First-principles data

Q: What does rev-vdW-DF2 give for CH2CNC on O/Ru(0001) at an O precoverage of 9.8 atoms/nm² (supercell area of 1.02 nm²) (remark: this method missed its lab check on clean surfaces)?
A: The formation energy (gas-phase references: CH4, NH3, H2) is 5.24 eV and the adsorption energy relative to that on the clean surface (positive = destabilized) is 1.50 eV.

Q: What does DD-PBE0 give for a substitutional fluorine impurity (F_O) in amorphous InGaZnO4 (E_F at the CB minimum, chemical potentials set to half the F2 and O2 energies, oxygen site previously 1.86 Å from Ga, 1.97 Å from Zn and 2.21 Å from In) (remark: a learned potential made the glass; not checked against measurements; one site in one model)?
A: The formation energy at charge +1 is -0.27 eV.

Q: What does optB88-vdW//rev-vdW-DF2 give for cyclic C(CC)CCCHCHCH adsorbed on the Mo(321) surface (remark: the same calculation in rev-vdW-DF2 missed its lab check)?
A: The formation energy relative to CH4(g) and H2(g) is 6.94 eV.